{"formula": "Na₂PbSnCl₆", "sg": "R3", "case": "-3% [0001] uniaxial strain, lateral dimensions fixed", "xc": "DFT-PBEsol", "strain energy Es [meV per atom]": 1.911, "σ_uniaxial (tensile > 0) [GPa]": -0.732}
{"formula": "ScInAlN₃", "sg": "P3m1", "case": "-1.5% uniaxial strain parallel to [1-100]", "xc": "DFT-PBEsol", "strain energy Es [meV per atom]": 2.705, "σ_uniaxial (tensile > 0) [GPa]": -5.296}
{"formula": "Ti6N", "sg": "P-31m", "case": "+0.5% biaxial strain in the (0001) plane", "xc": "PET-OMat-S (machine-learned potential)", "strain energy Es [meV per atom]": 0.586, "average in-plane stress (σxx + σyy)/2 (tensile > 0) [GPa]": 1.191}
{"formula": "Ag2ZnSiO4", "sg": "Pc", "case": "-1% uniaxial strain along [001]", "xc": "PET-MAD-S 1.6 (machine-learned potential)", "strain energy Es [meV per atom]": 0.282, "σ_uniaxial (tensile > 0) [GPa]": -0.693}
{"formula": "Ga₅AlP₄As₂", "sg": "P3m1", "case": "+2% [11-20] uniaxial strain, lateral dimensions fixed", "xc": "DFT (LDA)", "strain energy Es [meV per atom]": 3.738, "σ_uniaxial (tensile > 0) [GPa]": 2.816}
{"formula": "ordered Si₀.₅Ge₀.₅", "sg": "R-3m", "case": "ε_biax = +2% in the (11-20) plane", "xc": "PET-OMat-S (machine-learned potential)", "strain energy Es [meV per atom]": 8.826, "average in-plane stress (σxx + σyy)/2 (tensile > 0) [GPa]": 3.130}
{"formula": "pseudocubic Si₃P₄", "sg": "P-43m", "case": "+1.5% biaxial strain parallel to (110), zero out-of-plane strain", "xc": "vdW-DF", "strain energy Es [meV per atom]": 4.425, "average in-plane stress (σxx + σyy)/2 (tensile > 0) [GPa]": 2.335}
{"formula": "beta-BeO", "case": "ε_biax = +2.4% in the (001) plane", "xc": "DFT-r2SCAN", "strain energy Es [meV per atom]": 10.29, "average in-plane stress (σxx + σyy)/2 (tensile > 0) [GPa]": 9.860}